First-principles data

Al₂O₃ in R3̄c, corundum-type structure, in uniaxial strain normal to (0001), lateral lattice held / r2SCAN (remark: past the first instability in r2SCAN) / distance between the Al-O neighbours that the load stretches most (at 15% tensile strain) 2.115 Å / distance between the Al-O neighbours that the load stretches most (at 18% tensile strain) 2.186 Å / distance between the Al-O neighbours that the load stretches most (at 21% tensile strain) 2.290 Å